low-density amorphous InGaZnO$_4$ (5.53 g/cm³), In atom (neighbours O at 2.08, 2.12, 2.15, 2.15, 2.30 and 2.40 Å; nearest metal In at 3.16 Å; 4.42 Å from the defect) at an O vacancy (charge +1; the missing O was bonded to 2 Ga and 3 Zn; nearest metals Ga at 1.6 Å, Zn at 2.3 Å, Zn at 2.4 Å, Ga at 2.4 Å and Zn at 2.4 Å); LAK on r²SCAN geometries (remark: not checked against measurements; a learned potential made the glass; the isotropic part lacks core polarization; this form is never the stable one in HSE06); isotropic ¹¹⁵In hyperfine coupling: 64.7 MHz; principal ¹¹⁵In hyperfine value (smallest in size): 61.7 MHz; principal ¹¹⁵In hyperfine value (middle in size): 62.2 MHz; principal ¹¹⁵In hyperfine value (largest in size): 70.4 MHz
Be-doped polar orthorhombic ZrO$_2$ (Pca2₁) with Be on 3.12% of cation sites and charge-compensating vacancies on 1.56% of O sites, σ = 0, one Zr$_{31}$BeO$_{63}$ SQS supercell, coherent polarization reversal with polar/spacer layer exchange; HSE06 on r²SCAN+rVV10 geometries; computed band gap (at the transition state): 5.55 eV
T-phase (P42/nmc) HfO$_2$ (001) film with 6 layers of metal ions and vacuum on both sides, indexed with a = 3.6 Å, b = 3.6 Å, c = 5.2 Å, coverage of 2 HF per 25 Å² on each surface; one-shot HSE06 on r²SCAN+rVV10 orbitals and geometries (remark: not checked against measurements; it may have no barrier to the lower form; sensitive to the arrangement of H; only metastable); change in ionisation energy from the bare film (from the bulk band edge, mean of both faces): -0.40 eV
Ru (P63/mmc), free-standing 2.99 nm thick (0001) film, 14 atomic layers, 300 K, current along [1-100]; RPBE on rescaled r²SCAN geometries (remark: not checked against measurements); ballistic conductance per width (Fermi level shifted by -0.2 eV): 55.2 G₀/nm; ballistic conductance per width (Fermi level shifted by -0.1 eV): 54.6 G₀/nm; ballistic conductance per width (Fermi level shifted by +0.1 eV): 57.0 G₀/nm; ballistic conductance per width (Fermi level shifted by +0.2 eV): 56.5 G₀/nm
SiO$_2$(101) (α-cristobalite, single SiOH: 4.9 nm⁻²), Ga atom (bonded to 3 F, and to O of the surface) of intact adsorbed GaF3, adsorbate coverage of 0.61 per nm²; PBEsol ΔSCF on r²SCAN+rVV10 geometries (remark: its lab check passed, but had no case like this; its calibration, in a metal, may not carry over); core-level Ga 2p3/2 binding energy (from the vacuum level of the adsorbate-free surface, calibrated to one measured line): 1124.63 eV
θ-Al$_2$O$_3$ (C2/m), Al vacancy defect, charge +2, spin 3/2, on the Al site with 4 O at a mean 1.77 Å, about C1 symmetry, nucleus: O with 3 Al at 1.79 to 1.93 Å, 4.73 Å from the atom with the most spin; r²SCAN on HSE06 geometries (remark: a lower, rearranged state exists; the state is in doubt; the ground state is unsure; in a test radical the isotropic part was over 25% off the all-electron value); isotropic ¹⁷O hyperfine coupling a: -20.8 MHz; axial ¹⁷O hyperfine coupling b (A∥ = a + 2b): -23.2 MHz
monoclinic ZrO2 (P21/c), interstitial Zr, charge -1, spin 1/2, about C1 symmetry, nucleus: Zr with 7 O at 2.10 to 2.36 Å and 1 Zr at 2.63 Å, 5.11 Å from the atom with the most spin; hybrid DFT (HSE06) (remark: hardly checked against measurements for such a metal; much of the isotropic part may be the PAW potential's error; the isotropic part is numerically unsure by about 3 MHz; the orbital term is left out, and may be large; the isotropic part lacks core polarization); principal ⁹¹Zr hyperfine value (smallest in size): 13.6 MHz; principal ⁹¹Zr hyperfine value (middle in size): 29.0 MHz; principal ⁹¹Zr hyperfine value (largest in size): 36.4 MHz
Li/Nb co-substituted wurtzite GaN with cation-site fractions of 8.33% Li and 8.33% Nb, zero stress, single Ga$_{40}$Li$_4$Nb$_4$N$_{48}$ SQS, monodomain state; hybrid DFT (HSE06) (remark: not checked against measurements); piezoelectric constant e33: 0.72 C/m²; piezoelectric constant e31: -0.40 C/m²; piezoelectric constant e15: -0.20 C/m²; piezoelectric constant e31,f of a clamped film: -0.63 C/m²
fcc Au, substitutional Ru impurity; DFT-PBEsol (remark: this method missed its lab check); change in formation energy at a hydrostatic volume change of -1.5%: -58 meV; change in formation energy at a hydrostatic volume change of +1.5%: 55 meV; change in formation energy at -2% biaxial strain in the (111) plane: -70 meV; change in formation energy at +2% biaxial strain in the (111) plane: 40 meV; change in formation energy at -1% strain under uniaxial stress along [100]: -3 meV; change in formation energy at +1% strain under uniaxial stress along [100]: 0 meV
gas-phase dissociation Sn(NMe2)4⁻ → Sn(NMe2)3⁻ + NMe2; ωB97M-V//ωB97X-D3(BJ) (remark: not checked against measurements); dissociation energy at 0 K: 0.38 eV
fluorine-passivated Si(100)-2×1 surface with one fluorine atom on each dimer atom, etch step (*Si)2(*SiF)Si• + XeF2(g) → (*Si)2(*SiF)SiF + XeF(g) (the dangling bond taking F from XeF2), simulation cell of 1.18 nm²; RPBE//r²SCAN+rVV10 (remark: r2SCAN+rVV10 missed its lab check on barriers; no saddle was found; semilocal DFT tends to lower or remove radicals' barriers; the barrier from the intact adsorbed state is unknown); overall barrier (largest rise from any state to a later one, desorption included): 0.00 eV
HfF$_4$ in the amorphous phase, reaction Hf* + 4 F* + 3 H2(g) → Hf vacancy + HfH3F(g) + 3 HF(g) at a top Hf atom (originally bonded to 6 F), surface area of 1.39 nm² per cell; r²SCAN+rVV10 (remark: this method missed its lab check on which materials etch; one site of one small amorphous model); overall reaction energy per atom removed: 9.99 eV